{"compound": "AlIn2P2Sb", "space_group": "P3m1, #156", "system": "Se on the P site (next to 1 Al and 3 In), site fraction 1/8", "method": "PBEsol", "density of states within about 0.4 eV of the Fermi energy [states/eV per atom]": 0.183}
{"compound": "Ba2CuO3", "space_group": "Immm", "method": "vdW-DF-cx", "density of states within about 0.4 eV of the Fermi energy [states/eV per atom]": 0.124}
{"compound": "HgCaGeSb2", "space_group": "P-6m2, #187", "system": "Sc on the Ca site, Sc doping level: 25%", "method": "optB88-vdW", "density of states within about 0.4 eV of the Fermi energy [states/eV per atom]": 0.405}
{"compound": "MoW2NbS8", "space_group": "Pmm2, #25", "system": "neutral W vacancy (site 2 of 2), 24 atoms/cell", "method": "r2SCAN+SOC", "density of states within about 0.4 eV of the Fermi energy [states/eV per atom]": 0.548}
{"compound": "molybdenum trioxide (MoO3)", "space_group": "Pm-3m, #221", "system": "neutral Cu interstitial, 32 atoms/cell", "method": "LDA", "density of states within about 0.4 eV of the Fermi energy [states/eV per atom]": 0.251}
{"compound": "TaNb4C4N", "space_group": "Amm2, #38", "method": "r²SCAN", "density of states within about 0.4 eV of the Fermi energy [states/eV per atom]": 0.650}
{"compound": "MoSi3C4", "space_group": "Cm", "system": "neutral Si vacancy (site 3 of 6), 32-atom cell", "method": "PBE", "density of states within about 0.4 eV of the Fermi energy [states/eV per atom]": 0.338}
{"compound": "ordered Hf0.5Zr0.5S1.5Te0.5", "space_group": "P3m1, #156", "system": "neutral S vacancy (site 1 of 3), 24 atoms/cell", "method": "optB88-vdW", "density of states within about 0.4 eV of the Fermi energy [states/eV per atom]": 0.410}
{"compound": "nickeline (nickel arsenide)", "space_group": "P63/mmc, #194", "system": "neutral Ni vacancy, 32 atoms/cell", "method": "PBE", "density of states within about 0.4 eV of the Fermi energy [states/eV per atom]": 0.565}
{"compound": "GaAl", "space_group": "R-3m", "system": "Si substituting for Al, 1 in 16", "method": "LDA", "remark": "doubtful", "density of states within about 0.4 eV of the Fermi energy [states/eV per atom]": 0.399}
{"compound": "niobium gallium carbide (Nb2GaC)", "space_group": "P63/mmc, #194", "system": "neutral Ga vacancy, 32 atoms/cell", "method": "LDA", "density of states within about 0.4 eV of the Fermi energy [states/eV per atom]": 0.429}
{"compound": "Y2AsBr3", "space_group": "P4/mmm, #123", "method": "SCAN", "density of states within about 0.4 eV of the Fermi energy [states/eV per atom]": 0.205}